r2SCAN+rVV10 predicts that a substrate-free ZrO₂ film 3 cation layers thick, cut parallel to the (211) plane of the antipolar Pbca crystal (indices defined for lattice constants 10.1, 5.3, 5.1 Å, nothing adsorbed) (remark: not checked against measurements) has an average net cation charge from Bader analysis in cation layer 1 from the surface, mean of both surfaces of 2.65 e and an average net cation charge from Bader analysis in cation layer 2 from the surface, mean of both surfaces of 2.68 e.
r2SCAN+rVV10 gives a free-standing Hf₀.₅Zr₀.₅O₂ slab (parent phase: polar orthorhombic Pca21, orientation: (001), cation layers: 6) (polar axis c, Hf and Zr in alternate planes, at -3% biaxial strain, bare, faces named by its polarization as cut) (remark: not checked against measurements; the film left that phase as it relaxed, and what it became depends on the search) an avg. cation Bader charge, cation layer no. 1 from positive polar face of 2.59 e, an avg. cation Bader charge, cation layer no. 2 from positive polar face of 2.66 e, an avg. cation Bader charge, cation layer no. 3 from positive polar face of 2.66 e, an avg. cation Bader charge, cation layer no. 4 from positive polar face of 2.66 e, an avg. cation Bader charge, cation layer no. 5 from positive polar face of 2.66 e and an avg. cation Bader charge, cation layer no. 6 from positive polar face of 2.59 e.
r2SCAN+rVV10 predicts that a free-standing (-111) film of 5 cation layers cut from monoclinic (P21/c) HfO2 (with 1 HCl taken up on each face per 44 Å² cell) (remark: not checked against measurements) has an average net cation charge from Bader analysis in cation layer 1 from the surface, mean of both surfaces of 2.64 e, an average net cation charge from Bader analysis in cation layer 2 from the surface, mean of both surfaces of 2.66 e and an average net cation charge from Bader analysis in cation layer 3 from the surface, mean of both surfaces of 2.65 e.
r2SCAN+rVV10 gives a freestanding (100) film of orthorhombic TiO₂ (brookite, space group Pbca) with a thickness of 6 cation layers (top and bottom surfaces each with 4 H₂O added per 28 Å², Miller indices of the 9.2 × 5.4 × 5.1 Å cell) (remark: not checked against measurements) an average net cation charge from Bader analysis in cation layer 1 from the surface, mean of both surfaces of 2.32 e, an average net cation charge from Bader analysis in cation layer 2 from the surface, mean of both surfaces of 2.36 e and an average net cation charge from Bader analysis in cation layer 3 from the surface, mean of both surfaces of 2.35 e.